## AuMg3 (P2_13, cubic)
r²SCAN results
density ρ: 5.14 g/cm3
energy above the convex hull of competing phases: 285 meV atom⁻¹
energy of cohesion: 2.29 eV per atom
D(EF): 0.40 per eV per atom

## Cl6CrCs2Ti (P2_1/c, monoclinic)
r²SCAN+U results
density ρ: 3.32 g/cm3
energy above the convex hull of competing phases: 2 meV atom⁻¹

## Ni2O8Pt3 (R-3m, rhombohedral)
r²SCAN results
density ρ: 8.88 g/cm3
energy above the convex hull of competing phases: 66 meV atom⁻¹
energy of cohesion: 4.51 eV per atom

## OPb (P2_13, cubic)
r²SCAN results
density ρ: 9.38 g/cm3
energy above the convex hull of competing phases: 60 meV atom⁻¹
energy of cohesion: 4.02 eV per atom
expt.: OPb (phase not stated): cohesive energy 3.43 eV per atom (heats of formation); OPb (tetragonal, P4/nmm): density 9.43 g/cm³ (after shock compression)

## FeO5RbS (Pca2_1, orthorhombic)
r²SCAN results
density ρ: 3.04 g/cm3
energy above the convex hull of competing phases: 41 meV atom⁻¹
energy of cohesion: 4.58 eV per atom

## 2H delafossite AlAuO2
r²SCAN+rVV10 results
density ρ: 9.64 g/cm3
energy above the convex hull of competing phases: 19 meV atom⁻¹
energy of cohesion: 5.44 eV per atom

## MnSnS3 (R3c)
r²SCAN results
density ρ: 4.31 g/cm3
energy of cohesion: 3.74 eV per atom

## FeSb5Zr3 (P6_3/mcm, hexagonal)
r²SCAN results
density ρ: 7.73 g/cm3
energy above the convex hull of competing phases: 297 meV atom⁻¹
energy of cohesion: 4.14 eV per atom
D(EF): 0.60 per eV per atom

## Ca2F6Ti (I4/mmm, tetragonal)
r²SCAN results
density ρ: 3.53 g/cm3
energy of cohesion: 5.46 eV per atom

## Fe2N3Si (Cmc2_1, orthorhombic)
r²SCAN results
density ρ: 4.75 g/cm3
energy above the convex hull of competing phases: 62 meV atom⁻¹
energy of cohesion: 5.25 eV per atom
D(EF): 0.23 per eV per atom

## IN3Rb2 (P4/mbm, tetragonal)
rev-vdW-DF2 results
density ρ: 3.63 g/cm3
energy above the convex hull of competing phases: -7 meV atom⁻¹

## CoMgN (P4_2/mmc, tetragonal)
r²SCAN results
density ρ: 4.42 g/cm3
energy above the convex hull of competing phases: 188 meV atom⁻¹
energy of cohesion: 4.07 eV per atom
D(EF): 0.23 per eV per atom

## BaGaPt (P2_13, cubic)
r²SCAN results
density ρ: 8.23 g/cm3
energy above the convex hull of competing phases: -96 meV atom⁻¹
energy of cohesion: 4.44 eV per atom
D(EF): 0.62 per eV per atom

## Cs2O13V5 (I4mm, tetragonal)
r²SCAN results
density ρ: 3.39 g/cm3
energy above the convex hull of competing phases: -6 meV atom⁻¹
energy of cohesion: 5.66 eV per atom
expt.: density 3.39 g/cm³ (tetragonal)

## BeIrOsSiTh (P2_1/m, monoclinic), no spin
r²SCAN results
density ρ: 13.18 g/cm3
energy of cohesion: 6.71 eV per atom
D(EF): 0.66 per eV per atom

## LiLuSeTe (R3m, rhombohedral)
r²SCAN results
density ρ: 6.46 g/cm3
energy of cohesion: 4.34 eV per atom

## Cu2MnNiO4 (P2/m, monoclinic)
r²SCAN+U results
density ρ: 5.88 g/cm3
energy above the convex hull of competing phases: 2 meV atom⁻¹
D(EF): 0.04 per eV per atom

## GdPt5 (F-43m, cubic)
r²SCAN results
density ρ: 17.90 g/cm3
energy above the convex hull of competing phases: 90 meV atom⁻¹
energy of cohesion: 6.05 eV per atom
D(EF): 0.87 per eV per atom

## Br3H2NP (P-1, triclinic)
r²SCAN+D4 results
density ρ: 3.27 g/cm3
energy above the convex hull of competing phases: 198 meV atom⁻¹

## CaKSb (P6_3/mmc, hexagonal)
r²SCAN+rVV10 results
density ρ: 3.54 g/cm3
energy above the convex hull of competing phases: 51 meV atom⁻¹
energy of cohesion: 2.91 eV per atom

## AlMn4 (P2_13, cubic)
r²SCAN results
density ρ: 5.67 g/cm3
energy above the convex hull of competing phases: 55 meV atom⁻¹
energy of cohesion: 3.39 eV per atom
D(EF): 0.44 per eV per atom

## Fe4Ga4Ge2Mn2Sc (Immm, orthorhombic)
r²SCAN results
density ρ: 7.39 g/cm3
energy of cohesion: 3.99 eV per atom
D(EF): 0.369 per eV per atom

## AlLi2Rh (F-43m, cubic)
r²SCAN results
density ρ: 4.51 g/cm3
energy above the convex hull of competing phases: 99 meV atom⁻¹
energy of cohesion: 3.53 eV per atom
D(EF): 0.31 per eV per atom

## LaNaSb (P4/nmm, tetragonal)
r²SCAN results
density ρ: 5.17 g/cm3
energy above the convex hull of competing phases: 79 meV atom⁻¹
energy of cohesion: 3.46 eV per atom
D(EF): 0.45 per eV per atom

## Ge3Mn2Ni3 (P6_3/mcm, hexagonal)
GGA-PBEsol results
density ρ: 7.97 g/cm3
D(EF): 0.69 per eV per atom

## CrMnO6Sb (P-42_1m, tetragonal)
r²SCAN results
density ρ: 5.84 g/cm3
energy above the convex hull of competing phases: 19 meV atom⁻¹
energy of cohesion: 4.88 eV per atom
D(EF): 0.08 per eV per atom

## Ba2PbTeO6 (R-3)
r²SCAN+rVV10 results
density ρ: 7.30 g/cm3
energy above the convex hull of competing phases: -20 meV atom⁻¹
energy of cohesion: 4.89 eV per atom

## F2O4TeZr (P1, triclinic)
r²SCAN results
density ρ: 4.67 g/cm3
energy of cohesion: 4.99 eV per atom

## GdPt (Fm-3m, cubic)
GGA-PBE results
density ρ: 11.88 g/cm3
energy above the convex hull of competing phases: 130 meV atom⁻¹
energy of cohesion: 5.70 eV per atom
D(EF): 0.61 per eV per atom

## CaMnSi (P4/nmm, tetragonal)
r²SCAN+rVV10 results
density ρ: 3.32 g/cm3
energy above the convex hull of competing phases: -71 meV atom⁻¹
energy of cohesion: 4.03 eV per atom

## Li3Ba2Sb4 (Ibam)
r²SCAN+rVV10 results
density ρ: 4.95 g/cm3
energy above the convex hull of competing phases: 57 meV atom⁻¹
energy of cohesion: 3.16 eV per atom
D(EF): 0.30 per eV per atom

## BrCdF (Pmmn, orthorhombic)
r²SCAN+rVV10 results
density ρ: 5.16 g/cm3
energy above the convex hull of competing phases: 63 meV atom⁻¹
energy of cohesion: 2.96 eV per atom